Computed values

formula	theory	remark	result
Re/1H-MoSe₂ monolayer with one upper-face Se monovacancy (one Re atom, no substrate)	rev-vdW-DF2 on r²SCAN+rVV10 geometries	not checked against measurements; the top is a crossing of two electronic states; from below, a trap on the path costs more to leave; assumes that the spin changes freely	activation energy for passing through the sheet from above, starting from the landing site 3.59 eV
one V atom on a free-standing octahedral (1T) ZrS₂ monolayer missing one S atom from the upper face and a nearest S atom from the lower face	r²SCAN+rVV10	not checked against measurements; the empty opening is metastable; assumes that the spin changes freely	barrier to cross the sheet from its landing position 1.18 eV